Computed values

HSE06 predicts that the N(i) defect in cubic Sc2O3 in Ia-3 has a distance from the N atom to its nearest neighbour, O (charge +3) of 1.26 Å, a distance from the N atom to its nearest neighbour, O (charge +2) of 1.35 Å, a distance from the N atom to its nearest neighbour, O (charge +1) of 1.44 Å, a distance from the N atom to its nearest neighbour, O (charge 0) of 1.33 Å and a distance from the N atom to its nearest neighbour, O (charge -1) of 1.43 Å. r2SCAN+rVV10 gives the reaction O-SnMe(NMe2)2* + O3 → O-Sn(NMe2)2(OOOMe)* (oxidant's insertion; following O-H* + SnMe(NMe2)3 → O-SnMe(NMe2)2* + HNMe2; the grafted Sn is bonded to one O of the surface) on hydroxylated (101) surface of α-cristobalite SiO2, 4.9 OH nm⁻², all single silanols (1.63 nm² cell) (remark: not checked against measurements; a spin crossing wasn't calculated; a structure isn't fully relaxed; its electronic state is in doubt; one determinant describes ozone poorly) a transition-state energy (relative to the separated reactants) of -0.24 eV and a reverse barrier of 2.24 eV. PBEsol on HSE06 geometries predicts that Si on C's site (charge +1; spin moment 1 μB; 0.3 Å into the amorphous SiO2 from the interface; nearest its centre are Si at 0.0 Å, O at 1.6 Å and Si at 2.2 Å) in a stack of SiO2/4H-SiC(1-100) (remark: atoms' shifts narrowly missed their lab check; one small model of the interface) has an initial-state O 1s binding-energy shift caused by the defect (one atom 3.2 Å from the defect's centre) of 0.27 eV, an initial-state C 1s binding-energy shift caused by the defect (one atom 3.2 Å from the defect's centre, the lower in value of 2 sorts there) of 0.44 eV, an initial-state C 1s binding-energy shift caused by the defect (one atom 3.2 Å from the defect's centre, the higher in value of 2 sorts there) of 0.81 eV, an initial-state C 1s binding-energy shift caused by the defect (mean over 2 atoms 3.3 Å from the defect's centre) of 0.52 eV, an initial-state O 1s binding-energy shift caused by the defect (one atom 3.3 Å from the defect's centre) of 0.58 eV and an initial-state C 1s binding-energy shift caused by the defect (one atom 3.4 Å from the defect's centre, the lower in value of 2 sorts there) of 0.49 eV. rev-vdW-DF2 with spin-orbit coupling predicts that a parallel bilayer of MgCl2 on PtSe2 in AbC BcA stacking (sites lettered from the bottom, anions in capitals, strained to a common lattice) (remark: not checked against measurements) has a valence band maximum relative to the vacuum above (at Γ) of -5.450 eV, a share of the valence band maximum on layer 1 from the bottom of 100 %, a share of the valence band maximum on layer 2 from the bottom of 0.00 %, a conduction band minimum relative to the vacuum above (at 0.44 of the way from Γ to M) of -4.357 eV, a share of the conduction band minimum on layer 1 from the bottom of 99 % and a share of the conduction band minimum on layer 2 from the bottom of 1 %. ωB97M-V/SMD//B3LYP-D4 gives the intermediate in the aqueous oxidation of the Si-Si bond of Si(NH2)3-SiH3 (a cluster model of silicon-rich nitride) by peracetic acid (3 further explicit waters, etchant at 1 mol/L, multistep oxidation; at this point: adduct) a Si-Si Wiberg bond order (bond to the leaving group) of 0.86, an intrinsic atomic orbital charge on the central Si of 1.38 e, an intrinsic atomic orbital charge on the leaving Si of 0.30 e and a Si-O Wiberg bond order (new bond) of 0.51. HSE06 on r2SCAN geometries gives a Zn atom (bonded to 3 O; to 4 O without the defect; 2.68 Å from the defect) at an O vacancy (charge 0; the missing O was bonded to 1 In and 3 Zn; nearest metals In at 1.8 Å, Zn at 1.9 Å, Zn at 2.1 Å, Zn at 2.7 Å and Zn at 3.7 Å) in amorphous In-Ga-Zn oxide (In:Ga:Zn = 5:1:6) (remark: such values missed their lab check; a learned potential made the glass) a quadrupole coupling C_Q of ⁶⁷Zn of 55.5 MHz. HISS predicts that an O vacancy near the interface of amorphous HfO2 on single-layer MoS2 (6.1 Å into the amorphous HfO2 from interface 2, at a site bonded to 3 Hf, Fermi level at the VBM of monolayer MoS2, against O2 molecules) (remark: one site in one model; not checked against measurements) has a formation energy (charge +1) of 3.26 eV and a formation energy (charge 0) of 6.58 eV. LAK on r2SCAN geometries predicts that an In atom (bonded to 7 O; 3.54 Å from the defect) at interstitial H (charge -1; as H on metal; nearest metals In at 2.0 Å, In at 2.0 Å, Ga at 3.0 Å, Ga at 3.2 Å and In at 3.5 Å) in amorphous ternary oxide containing indium and gallium in a mole ratio of 2 to 1 (remark: such values missed their lab check, which had only other elements; a learned potential made the glass; usually not the lowest form at this charge; includes a lasting rearrangement of the glass) has a quadrupole coupling C_Q of ¹¹⁵In of 145 MHz. r2SCAN+rVV10 predicts that a neutral Sb atom on Ge's site in clean Ge(001)-2×1, strained by −3.0% in its plane (1.20 nm² cell) (remark: the reference has a trapped carrier, so it depends on that one's depth) has a mean length of the Sb atom's bonds to the host (in the ninth atomic layer) of 2.59 Å. harmonic transition-state theory on rev-vdW-DF2 predicts that the reaction MoCp(CO)2(NO)* → MoCp(CO)(NO)* + CO* on Mo(321) precovered with 10.8 NH per nm² (1.67 nm² cell) (remark: this method missed its lab check on clean surfaces' barriers; the surface itself rearranges; an adsorbed state may be short-lived; it may split as it lands; the saddle has no imaginary mode on a rigid slab; an earlier saddle may be higher; may be too fast, as any rise to the separated fragments isn't counted) has a log10 of the forward rate constant in s⁻¹ (200 °C) of 11.8, a log10 of the forward rate constant in s⁻¹ (300 °C) of 11.5 and a log10 of the forward rate constant in s⁻¹ (400 °C) of 11.3. DD-PBE0 on HSE06 geometries gives the Sn(Ga)–Fe(Ga) pair in hexagonal GaN (charge +1, spin 5/2, about Cs symmetry, nucleus: N with 2 Ga at 1.96 Å, 1 Fe at 1.99 Å and 1 Sn at 2.04 Å, 1.99 Å from the atom with the most spin) an isotropic ¹⁴N hyperfine coupling a of 5.25 MHz, an axial ¹⁴N hyperfine coupling b (A∥ = a + 2b) of 0.99 MHz, a quadrupole coupling eQVzz/h of ¹⁴N of 1.19 MHz and a net spin on the atom (in its Voronoi cell) of 0.151 electrons. rev-vdW-DF2 predicts that the reaction Ni(CH2CHCH2)(Cp)* → Ni(cyclo[CCHCHCHCH])(CH2CHCH2)* + H* on Al/Ni-terminated NiAl(110) precovered with 10.7 H per nm² (0.94 nm² cell) has a C-H distance in the transition state (breaking bond) of 1.55 Å, a magnitude of the transition state's imaginary frequency (rigid slab) of 649 cm-1, a net Bader charge on the adsorbate in the transition state of -0.53 e and a zero-point correction to the forward barrier of -0.18 eV. HSE06 on r2SCAN geometries gives a Zn atom (bonded to 4 O; 3.56 Å from the defect) at an O vacancy (charge +2; the missing O was bonded to 2 In and 1 Ga; nearest metals In at 2.2 Å, Ga at 2.8 Å, In at 3.0 Å, Zn at 3.2 Å and Ga at 3.3 Å) in amorphous In-Ga-Zn oxide (In:Ga:Zn = 1:3:2) (remark: such values missed their lab check; a learned potential made the glass) a quadrupole coupling C_Q of ⁶⁷Zn of 22.7 MHz. PBEsol predicts that tetragonal (P42/nmc) ZrO2 with Al on 12.5% of the cation sites and compensating vacancies on 3.12% of the O sites (clamped to the polar phase's (111) plane at 0% biaxial strain, in its own lowest orientation, one quasi-random Zr28Al4O62 cell) (remark: not checked against measurements; the tetragonal cell is distorted, and is tetragonal only on average) has a mean optical permittivity of 5.25. ωB97M-V//ωB97X-D3(BJ) predicts that gaseous Sn(OEt)4 (name: tetraethoxotin) (remark: not checked against measurements) has a vertical ionization energy of 9.81 eV, an adiabatic ionization energy (the cation is rearranged) of 8.35 eV, an adiabatic electron affinity of 1.14 eV and an anion vertical detachment energy of 2.71 eV. r²SCAN predicts that ordered F-for-N substitution (1 per 8 N sites) in titanium nitride (TiN) in Fm-3m (neutral Ti8N7F cell of symmetry Fm-3m, in tension along [100], other stresses relaxed) has a distance between the Ti-F neighbours that the load stretches most (at 0% tensile strain) of 2.289 Å, a distance between the Ti-F neighbours that the load stretches most (at 1% tensile strain) of 2.323 Å, a distance between the Ti-F neighbours that the load stretches most (at 2.5% tensile strain) of 2.375 Å, a distance between the Ti-F neighbours that the load stretches most (at 5% tensile strain) of 2.465 Å, a distance between the Ti-F neighbours that the load stretches most (at 7.5% tensile strain) of 2.550 Å and a distance between the Ti-F neighbours that the load stretches most (at 10% tensile strain) of 2.636 Å.